DFT results

orthorhombic intermetallic Ag6Zn5In (space group Cmmm, No. 65) | r²SCAN | plasma frequency ω_p: 8.06 eV | root-mean-square Fermi velocity: 13.2 ×10⁵ m/s | resistivity–mean free path product (ρλ): 10.4 ×10⁻¹⁶ Ω m² | minimum unscreened plasma frequency: 7.53 eV | plasma frequency along the direction where it is highest: 8.42 eV | resistivity–mean free path product along the best axis: 9.63 ×10⁻¹⁶ Ω m²
K4CuP2S8 (space group P-1) | HSE06 | calculated band gap: 1.92 eV
tetragonal manganese indium bromide MnIn3Br5 (space group I4/mcm, No. 140) | r2SCAN+U+rVV10 | energy above the convex hull: 41 meV atom⁻¹ | density: 4.83 g/cm3
tetragonal intermetallic Hf2Pt9Zn (space group P4/mmm, No. 123) | r²SCAN | density of states at the Fermi energy: 0.53 per eV per atom
tetragonal intermetallic CoCuZnGa (space group P4mm, No. 99) | r²SCAN | formation energy per atom: -0.08 eV/atom
orthorhombic intermetallic TiTa14Nb (space group Cmmm, No. 65) | r²SCAN | 3d-projected electron count per Ti site in the occupied bands: 2.8 | centroid of the occupied Ti 3d PDOS (E_F = 0): -1.27 eV | 5d-projected electron count per Ta site in the occupied bands: 4.0 | centroid of the occupied Ta 5d PDOS (E_F = 0): -1.70 eV | 4d-projected electron count per Nb site in the occupied bands: 4.4 | centroid of the occupied Nb 4d PDOS (E_F = 0): -1.66 eV
orthorhombic rubidium hafnium fluoride RbHfF5 (space group Cmce, No. 64) | r²SCAN | energy above the convex hull: 0.0 meV atom⁻¹ | energy of cohesion: 5.50 eV/atom | density: 5.71 g/cm3 | formation energy per atom including spin-orbit coupling: -3.856 eV/atom
tetragonal intermetallic CaYPt2 (space group P4/mmm, No. 123) | r²SCAN | electronic density of states N(E_F) with SO coupling: 0.41 per eV per atom | cohesive energy with SOC: 5.21 eV/atom